Computed values

At the DFT-LDA level, MnFe2 [P-3m1] shows a bulk elastic modulus of 340 GPa.